* TiGe<sub>2</sub>O<sub>6</sub> (C222): LDA heat of formation -2.33 eV atom⁻¹
* TaNb<sub>2</sub>N<sub>3</sub> (Immm): PBE DOS near E<sub>F</sub> (about ±0.2 eV) 0.460 states/eV per atom
* ordered Ga<sub>0.5</sub>Al<sub>0.5</sub>N (Cm), Cm order with 56% unlike pairs: PBEsol E − E(Cm order, 50% unlike pairs) -0.398 meV/atom
* InGa2AlO6 (R3): SevenNet-0 (machine-learned potential) minimum optical phonon frequency ω<sub>min</sub> at the Γ point (imaginary modes negative) 134.8 cm⁻¹
* ordered NbS<sub>0.5</sub>Se<sub>1.5</sub> (P-3m1), on the lattice of Mo2SSe3: PBE+D3(BJ) mean nearest-neighbour (NN) spacing 2.524 Å, ⟨d⟩ from the Nb site to its 6 NNs 2.536 Å
* hafnium diboride (HfB<sub>2</sub>) (P6/mmm), on the lattice of TaB2: vdW-DF-cx (remark: without LO-TO splitting) highest Γ-point phonon frequency 859 cm⁻¹
* Fe<sub>3</sub>Co<sub>2</sub>Pd (P4/mmm): PBE mass density 8.757 g/cm³, mean nearest-neighbour (NN) spacing 2.499 Å, lattice constant a 2.772 Å, c 9.669 Å, ⟨d⟩ from the Pd site to its 14 NNs 2.813 Å
* CdZn<sub>3</sub>S<sub>2</sub>Te<sub>2</sub> (Amm2), Ima2 order: PBEsol mass density 5.266 g/cm³, mean nearest-neighbour (NN) spacing 2.455 Å, lattice constant a 4.099 Å, unit-cell parameter b 8.314 Å, c 11.62 Å